First-principles data

The reaction O-H* + InEt3 → O-InEt2* + C2H6 (first ligand exchange) on non-crystalline InGaZnO$_4$ bearing 6.9 surface OH groups per nm² (calculated in a cell of 1.16 square nanometers) was studied in HSE06-D3(BJ)//r2SCAN+rVV10 (remark: one patch of a glass that a learned potential made), where its slab LUMO energy relative to vacuum after the reaction step (any gaseous product removed) equals -3.52 eV.

The etch step (*O)Si(OH)3 + H2O(g) → *OH + Si(OH)4(g) (H2O breaking the last Si-O back bond; once the site has reacted with 2 H2O) on amorphous SiO2 with 1.4 free OH per nm² (at the Si that starts bonded to O at 1.62, O at 1.63, O at 1.63 and O at 1.64 Å, whose 1.64 Å bond breaks, 1.45 nm² cell) was studied in HSE06-D3(BJ)//r2SCAN+rVV10 (remark: one patch of a glass that a learned potential made; one site of one small amorphous model; the surface is metastable, as it has a lower form), where its lowest unoccupied energy level of the slab relative to vacuum after the reaction step and removal of any gaseous product equals -1.64 eV.

The reaction O-H* + Zr(OMe)4 → O-Zr(OMe)3* + MeOH (first ligand exchange) on hydroxylated monoclinic ZrO$_2$(-111), with 4.5 bridging OH per nm² (calculated in a cell of 1.33 square nanometers) was studied in HSE06-D3(BJ)//r2SCAN+rVV10, where its slab LUMO energy relative to vacuum after the reaction step (any gaseous product removed) equals -1.29 eV.

The reaction Si-H* + AlEt3 → Si-Et* + AlHEt2 (ligand's swap with surface hydrogen) on Si(100)-(2×1), with one H on each dimer atom (1.18 nm² cell) was studied in HSE06-D3(BJ)//r2SCAN+rVV10 (remark: its k-points omit Γ, so the gap may be too wide), where its slab LUMO energy relative to vacuum after the reaction step (any gaseous product removed) equals -3.18 eV.

The etch step (*Ge)GeH2Cl + H2O(g) → *GeH + GeH2Cl(OH)(g) (H2O breaking the last Ge-Ge back bond) on slab of Ge(111) whose top-layer atoms are each capped with one H (computational cell spanning 1.25 nm² in the surface plane) was studied in HSE06-D3(BJ)//r2SCAN+rVV10 (remark: its k-points omit Γ, so the gap may be too wide), where its lowest unoccupied energy level of the slab relative to vacuum after the reaction step and removal of any gaseous product equals -3.05 eV.